Task: estimate the DFT-r2SCAN result for B bound to the N vacancy in TiAlN2 in I41/amd, #141 (B next to 3 Ti and 3 Al).
Answer: nearest B–Ti separation 2.06 Å, nearest B–Al separation 2.07 Å and distance from B to the nearest ideal N lattice site (vacant) 0.08 Å